Computed values

Formula & Case & Method & Remark & Result \\
\hline
noncrystalline SiO$_{2}$ surface with 4.1 OH per 100 Å² & etch step (*O)2SiF2 + PF3(g) → (*O)SiF3 + *OPF2 (PF3 breaking the Si-O back bond; once the site has reacted with 1 HF), Si site with initial bond lengths Si-F 1.57, 1.58 Å and Si-O 1.60, 1.61 Å, breaking the 1.61 Å bond, 1.45 nm² cell & RPBE//r2SCAN+rVV10 & not checked against measurements; one patch of a glass that a learned potential made; one site of one small amorphous model; the surface is metastable, as it has a lower form & adsorption energy E$_{ads}$ before reaction (negative = exothermic) 0.08 eV; reaction energy from separated reactants to product 0.18 eV; reaction energy ΔE at the best site identified (product minus isolated reactants) 0.20 eV \\
Si(100)-(2×1), with one H on each dimer atom & etch step (*O)2(*SiH)SiH + HCl(g) → (*O)2SiHCl + *SiH2 (HCl breaking the Si-Si dimer bond; O inserted in two of its back bonds), 1.18 nm² cell & HSE06-D3(BJ)//r2SCAN+rVV10 & not checked against measurements & E$_{ads}$ before reaction (negative = bound) -0.16 eV; reaction energy from the separated reactants to the product -1.44 eV \\